Computed values

When a (110) slab of zincblende CdTe (F4̄3m) (4.6 Å thick) is calculated with DFT (PBEsol), the ionization energy is 5.36 eV. As measured, it has an ionisation energy of 5.78 eV ((110) face, photothreshold). We ran DFT (PBEsol) on a (112̄0) slab of MgZnNF (P6̄m2) (3.5 Å thick) and found that its ionization energy is 5.23 eV.